Calculated properties

## chromium sesquiselenide [P3̄1c]
r²SCAN with spin-orbit coupling in second variation results
orbital magnetic moment of the most magnetic atom (r2SCAN): -0.012 μB

## TaFe₅C [P4/mmm]
r²SCAN with spin-orbit coupling in second variation results
orbital magnetic moment of the most magnetic atom (r2SCAN): 0.049 μB

## VTe2 [P-3m1]
r²SCAN with spin-orbit coupling in second variation results
orbital magnetic moment of the most magnetic atom (r2SCAN): -0.023 μB

## Mn₄FeSiB₂ [I4/mcm]
r²SCAN with spin-orbit coupling in second variation results
orbital magnetic moment of the most magnetic atom (r2SCAN): 0.012 μB

## Fe₅AlB₂ [I4/mcm]
r²SCAN with spin-orbit coupling in second variation results
orbital magnetic moment of the most magnetic atom (r2SCAN): 0.041 μB

## Mn₄Tl₃As₄ [I4/mmm]
r²SCAN with spin-orbit coupling in second variation results
orbital magnetic moment of the most magnetic atom (r2SCAN): 0.018 μB

## MnFe4B2P [I4/mcm]
r²SCAN with spin-orbit coupling in second variation results
orbital magnetic moment of the most magnetic atom (r2SCAN): 0.011 μB

## L10 iron platinum [P4/mmm]
r²SCAN with spin-orbit coupling in second variation results
orbital magnetic moment of the most magnetic atom (r2SCAN): 0.057 μB

## monoclinic bismuth chromite
r²SCAN with spin-orbit coupling in second variation results
orbital magnetic moment of the most magnetic atom (r2SCAN): -0.035 μB

## Ta4Mn5CoAl2 [Amm2]
r²SCAN with spin-orbit coupling in second variation results
orbital magnetic moment of the most magnetic atom (r2SCAN): -0.014 μB